Computed values

We ran transition-state theory on HSE06-D3(BJ)//r²SCAN+rVV10 on H2 adsorbed on a full inhibitor layer of butanethiol (bound by BuSH + OH* → C4H9S* + H2O; 2.7 per nm²) on amorphous TiO2 film surface with an areal OH density of 4.1/nm² (1.46 nm² slab cell, gas phase at 10 Pa) (remark: r2SCAN+rVV10 missed its lab check on layers' densities and losses; one patch of a glass that a learned potential made) and found that its log10 of the equilibrium fractional coverage by the intact molecule at 250 °C, ignoring reactions is -7.4.
We ran transition-state theory on optB88-vdW//r²SCAN+rVV10 on the reaction O-H* + SiMe2(nOct)(NMe2) → O-SiMe2(nOct)* + HNMe2 (SiMe2(nOct)(NMe2) = (dimethylamino)dimethyl(octyl)silane) on amorphous SiO2 with 4.1 OH per nm² (2.90 nm² cell, gas at 10 Pa) (remark: r2SCAN+rVV10 missed its lab check on sticking probabilities; a lower path may exist; crowded by its periodic images; no saddle was found; one patch of a glass that a learned potential made; the slab has a lower form) and found that its log10 of net reaction events per site per second at 150 °C, disregarding competing reactions is 3.0, its log10 of net reaction events per site per second at 250 °C, disregarding competing reactions is 3.9, its log10 of net reaction events per site per second at 350 °C, disregarding competing reactions is 3.1 and its log10 of net reaction events per site per second at 450 °C, disregarding competing reactions is 2.2.